Computed values

crystal & case & theory & remark & d_TS(Mo–N) of the bond cleaved in the reaction [angstrom] & lower limit on the imaginary-mode wavenumber at the TS [cm-1] \\
\hline
disordered RuO2 layer on Ru(0001), with 3.8 OH per nm² (a model of ruthenium's native oxide) & reaction Mo(NtBu)2(NMe2)2 → Mo(NtBu)2(NMe2)* + NMe2* (Mo(NtBu)2(NMe2)2 = bis(tert-butylimido)bis(dimethylamido)molybdenum), A = 1.57 nm² per cell & r2SCAN+rVV10 & one patch of a glass that a learned potential made & 2.98 & 165 \\